## In2SSeTe (space group P21/m)
rVV10 results
remark: without LO-TO splitting
highest-frequency Γ mode without LO–TO splitting: 250 1/cm

## Pt3W (space group P4/mmm)
PBEsol results
theoretical bandgap: 0.00 eV

## A15 PbV3
SCAN results
theoretical bandgap: 0.00 eV
measured: band gap 0 eV (A15, a metal, no gap)

## ScCu4In (space group F-43m), +2.4% uniaxial strain along [001]
r2SCAN results
lowest q = 0 optical phonon frequency ν_opt (minus sign if imaginary): 105.3 1/cm

## Ge6SiC (space group P3m1), +1.5% equibiaxial strain in (0001)
LDA results
lowest q = 0 optical phonon frequency ν_opt (minus sign if imaginary): 54.90 1/cm

## Li2TiHf (space group P4mm), at the lattice parameters of HfTiAg2
HSE06 results
theoretical bandgap: 0.00 eV

## Ag2AuTlTiS4 (space group P-42m)
DSH results
theoretical bandgap: 2.71 eV

## PdRb2SSe (space group Imm2)
HSE06 results
theoretical bandgap: 2.07 eV

## Hf2MgC (space group R3m)
PBEsol results
V/N: 17.9 Å³ per atom

## PbFeMn2 (space group P4/mmm)
r2SCAN results
remark: doubtful
lowest q = 0 optical phonon frequency ν_opt (minus sign if imaginary): 93.98 1/cm

## Ga5P4Sb (space group Imm2)
PBEsol results
theoretical bandgap: 0.60 eV

## Ti4Pt4Sn3Si (space group Amm2)
HSE06 results
theoretical bandgap: 1.25 eV

## Ti5MoAl2C4 (space group P-3m1)
MACE-MPA-0 (machine-learned potential) results
formation energy per atom: -0.70 eV per atom

## Ag3ScAs2O8 (space group C2/m), +2% strain applied along the [010] axis
r2SCAN results
E(ε) − E(0): 1.992 meV/atom
tension-positive uniaxial stress: 2.400 GPa

## Al3P2As (space group P3m1), +0.75% equibiaxial strain in (0001)
PBEsol on HSE06 bands + spin-orbit coupling results
direction-averaged μe at 300 K: 487.9 cm²/(V s)
mean electron mobility in the plane of strain at 300 K: 508.6 cm²/(V s)
out-of-plane electron mobility at 300 K under in-plane strain: 446.6 cm²/(V s)
orientation-averaged mobility of holes at 300 K: 144.1 cm²/(V s)
μh (strain-plane average, 300 K): 202.0 cm²/(V s)
μh,⊥ (⊥ to strained plane, T = 300 K): 28.35 cm²/(V s)

## PdAuY2 (space group Fm-3m)
r2SCAN results
electron-phonon coupling constant λ: 0.624
mean free path le of conduction electrons at 300 K: 4.522 nm